Simulation summary

monoclinic Al₈Mo₃ (C2/m), Mo monovacancy, β = 101° by DFT-r2SCAN (remark: not checked against measurements; a lower path may exist; uses lower magnetic states in which it wasn't relaxed; the path runs obliquely to this direction) -> migration volume along a 4.1 Å^3, Vineyard attempt frequency along a 1300 THz, imaginary mode frequency at the transition state (absolute value), hop along a 2.8 THz
CaSi2 (R-3m), Si vacancy by DFT-r2SCAN (remark: not checked against measurements) -> migration volume in the basal plane -7.8 Å^3, Vineyard attempt frequency in the basal plane 31 THz, magnitude of the imaginary frequency at the saddle point for basal-plane migration 3.9 THz
orthorhombic LuSi (Cmcm), complex of one Lu atom on an Si site and one Si vacancy by DFT-r2SCAN (remark: not checked against measurements) -> activation volume of migration along the c axis 7.1 Å^3, harmonic TST attempt frequency (Vineyard) for hops along c 32 THz, magnitude of the imaginary frequency at the saddle point along c 4.2 THz
NbSi2 (P6222), Nb on Si's site paired with one Si vacancy by DFT-r2SCAN (remark: not checked against measurements; a lower path may exist) -> migration volume in the basal plane 2.6 Å^3, Vineyard attempt frequency in the basal plane 6.8 THz, magnitude of the imaginary frequency at the saddle point for basal-plane migration 2.8 THz
orthorhombic ScSi (Cmcm), V_Sc–V_Si complex by DFT-r2SCAN (remark: not checked against measurements; a lower path may exist; uses lower magnetic states in which it wasn't relaxed) -> migration volume along a -4.3 Å^3, Vineyard attempt frequency along a 390 THz, imaginary mode frequency at the transition state (absolute value), hop along a 3.8 THz
tetragonal Al₃V (I4/mmm), vanadium-on-aluminum-site plus aluminum monovacancy pair, Al3Ti-type structure by DFT-r2SCAN (remark: not checked against measurements; uses lower magnetic states in which it wasn't relaxed) -> activation volume of migration along the c axis 3.6 Å^3, harmonic TST attempt frequency (Vineyard) for hops along c 8.1 THz, magnitude of the imaginary frequency at the saddle point along c 4.8 THz
orthorhombic Al₆Re (Cmcm), Al monovacancy by DFT-r2SCAN (remark: not checked against measurements) -> activation volume of migration along the c axis 1.5 Å^3, harmonic TST attempt frequency (Vineyard) for hops along c 12 THz, magnitude of the imaginary frequency at the saddle point along c 4.2 THz
tetragonal Ru₂Al₃ (I4/mmm), Ru monovacancy by DFT-r2SCAN (remark: not checked against measurements; a lower path may exist; uses lower magnetic states in which it wasn't relaxed) -> activation volume of migration along the c axis 18.5 Å^3, harmonic TST attempt frequency (Vineyard) for hops along c 0.91 THz, magnitude of the imaginary frequency at the saddle point along c 3.6 THz
orthorhombic NiSi (Pnma), Si monovacancy by DFT-r2SCAN (remark: not checked against measurements) -> migration volume along a 4.8 Å^3, Vineyard attempt frequency along a 8.4 THz, imaginary mode frequency at the transition state (absolute value), hop along a 4.6 THz
orthorhombic Al₂Ti (Cmmm), interstitial Al, cell chosen so that a < b by DFT-r2SCAN (remark: not checked against measurements) -> migration volume along a -0.1 Å^3, Vineyard attempt frequency along a 8.0 THz, imaginary mode frequency at the transition state (absolute value), hop along a 0.8 THz
trigonal Pd₂Al₃ (P-3m1), complex of one Pd atom on an Al site and one Al vacancy by DFT-r2SCAN (remark: not checked against measurements; its lowest form is 2 × Al vacancy plus Pd interstitial; a lower path may exist) -> activation volume of migration along the c axis 2.7 Å^3, harmonic TST attempt frequency (Vineyard) for hops along c 12 THz, magnitude of the imaginary frequency at the saddle point along c 3.7 THz
orthorhombic Cu₃Al (Pmmn), V_Cu–V_Al complex, cell chosen so that a < b by DFT-r2SCAN (remark: not checked against measurements; its lowest form is 2 × Cu vacancy plus Cu on Al's site; a lower path may exist) -> migration volume along a 3.1 Å^3, Vineyard attempt frequency along a 6.9 THz, imaginary mode frequency at the transition state (absolute value), hop along a 3.6 THz
orthorhombic TiSi (Pnma), Ti monovacancy by DFT-r2SCAN (remark: not checked against measurements) -> ΔVm (b axis) 6.1 Å^3, ν0 (Vineyard), b-axis hop 38 THz, absolute value of the imaginary vibrational frequency of the transition state for the hop along b 4.3 THz
cubic Al₂Lu (Fd-3m), V_Al–V_Lu complex by DFT-r2SCAN (remark: not checked against measurements) -> migration activation volume 1.9 Å^3, harmonic transition state theory (hTST) attempt frequency 9.8 THz, magnitude of the imaginary frequency at the saddle point 4.0 THz
ZrAl (Cmcm), Al vacancy by DFT-r2SCAN (remark: not checked against measurements; uses lower magnetic states in which it wasn't relaxed) -> activation volume of migration along the c axis 1.3 Å^3, harmonic TST attempt frequency (Vineyard) for hops along c 11 THz, magnitude of the imaginary frequency at the saddle point along c 4.8 THz
cubic Mo₃Si (Pm-3n), Si monovacancy by DFT-r2SCAN (remark: not checked against measurements) -> migration activation volume 5.3 Å^3, magnitude of the imaginary frequency at the saddle point 4.3 THz
hexagonal Al₃Y (P6₃/mmc), Y monovacancy by DFT-r2SCAN (remark: not checked against measurements; a lower path may exist) -> migration volume in the basal plane 6.4 Å^3, magnitude of the imaginary frequency at the saddle point for basal-plane migration 2.6 THz
cubic Al₂Y (Fd-3m), interstitial Al by DFT-r2SCAN (remark: not checked against measurements) -> migration activation volume 1.7 Å^3, harmonic transition state theory (hTST) attempt frequency 3.4 THz, magnitude of the imaginary frequency at the saddle point 1.0 THz
orthorhombic TiSi₂ (Fddd), Si monovacancy, cell axes in order of increasing length a, b, c by DFT-r2SCAN (remark: not checked against measurements) -> ΔVm (b axis) 3.1 Å^3, ν0 (Vineyard), b-axis hop 2.4 THz, absolute value of the imaginary vibrational frequency of the transition state for the hop along b 1.5 THz
Ti5Si3 (P63/mcm), interstitial Ti by DFT-r2SCAN (remark: not checked against measurements; its lowest form is Ti on Si's site plus Si interstitial; a lower path may exist; uses lower magnetic states in which it wasn't relaxed) -> migration volume in the basal plane 2.9 Å^3, Vineyard attempt frequency in the basal plane 31 THz, magnitude of the imaginary frequency at the saddle point for basal-plane migration 1.3 THz
AuAl2 (Fm-3m), interstitial Al by DFT-r2SCAN (remark: not checked against measurements) -> migration activation volume 5.8 Å^3, harmonic transition state theory (hTST) attempt frequency 3.9 THz, magnitude of the imaginary frequency at the saddle point 3.3 THz
trigonal Ni₂Al₃ (P-3m1), complex of one Ni atom on an Al site and one Al vacancy by DFT-r2SCAN (remark: not checked against measurements; its lowest form is Ni vacancy plus 2 × Ni on Al's site; a lower path may exist) -> migration volume in the basal plane 5.9 Å^3, Vineyard attempt frequency in the basal plane 0.35 THz, magnitude of the imaginary frequency at the saddle point for basal-plane migration 3.0 THz
cubic CoSi₂ (Fm-3m), interstitial Si by DFT-r2SCAN (remark: not checked against measurements; its lowest form is Si on Co's site plus Co interstitial) -> migration activation volume 3.8 Å^3, magnitude of the imaginary frequency at the saddle point 4.6 THz
tetragonal W₅Si₃ (I4/mcm), W monovacancy by DFT-r2SCAN (remark: not checked against measurements) -> activation volume of migration along the c axis -0.1 Å^3, harmonic TST attempt frequency (Vineyard) for hops along c 550 THz, magnitude of the imaginary frequency at the saddle point along c 3.8 THz